formula, symmetry, method, Voigt–Reuss–Hill shear modulus [GPa], isotropic Young's modulus in the Voigt–Reuss–Hill (VRH) scheme [GPa], elastic stiffness coefficient c11 [GPa], elastic stiffness coefficient c12 [GPa], elastic stiffness coefficient c13 [GPa]
CsLi₂Br₃, P-4m2, AM05, 7.51, 19.47, 28.40, 7.53, 12.56